In the lab, Co2MnSi (Fm-3m) shows a saturation magnetisation of 1.282 T (bulk). In the lab, Co2MnSi (Heusler, Fm-3m) shows an ordered moment of 3.57 μB (for Mn). r2SCAN meta-GGA gives Co2MnSi (Imm2) a largest atomic moment of 3.17 μB, a magnetisation of 1.56 T, a size of the spin polarisation at Fermi level of 31 % and a lead of parallel spins over the best other order of 33 meV per magnetic atom.

r2SCAN meta-GGA gives Fe2Pd3CuAl6 (P-3m1) a density of 6.78 g/cm³, an energy above competing phases of 40 meV/atom, a cohesive energy of 4.47 eV/atom and a states at Fermi level of 0.38 per eV per atom.

r2SCAN meta-GGA predicts that Ga2N (P3m1) has a volume of 13.6 Å³ per atom.

r2SCAN meta-GGA predicts that Zn₄O₂NF (#7) has a net magnetic moment of 0.00 μB per atom.

r2SCAN meta-GGA gives La₂YRhO₆ (#4) a volume of 13.8 Å³ per atom.

PBEsol+DMFT at 600 K with a fixed double counting, paramagnetic gives Ba₂V₅As₅ (#87) (double counting: fixed, bands: pbesol, kelvin: 600) a paramagnet's gap by DMFT of 0.0 eV, a mass enhancement by DMFT of 1.81, an electronic heat capacity coefficient γ by DMFT, per formula unit of 46.7 mJ/(mol K²), a paramagnet's largest lasting local moment along one axis by DMFT of 0.74 μB and a largest instantaneous local moment along one axis by DMFT of 2.04 μB.

r2SCAN meta-GGA gives Ti₃Tc₂Os₂Sb₂ (#166) a formation energy of -0.39 eV per atom.

r2SCAN+rVV10 predicts that ordered In₀.₅Ga₀.₅Sb₂ (#36) has a volume of 33.1 Å³ per atom.

HSE06+MBD-FI (on r2SCAN+rVV10's structures) predicts that Zr₂P₄O₁₁F₆ (#11) (scheme: MBD-FI, parts: chains) has a binding energy of chains in HSE06+MBD-FI of 194 meV/Å.

r2SCAN meta-GGA predicts that Al₂RuO₅ (#15) has a volume of 9.2 Å³ per atom.

r2SCAN meta-GGA gives BaCoGaN₂ (#166) a density of 5.37 g/cm³, an energy above competing phases of 295 meV/atom, a cohesive energy of 4.13 eV/atom and a states at Fermi level of 0.28 per eV per atom.

r2SCAN meta-GGA gives Cu₂SiSeS₂ (#44) a density of 4.45 g/cm³, an energy above competing phases of 5 meV/atom and a cohesive energy of 3.97 eV/atom.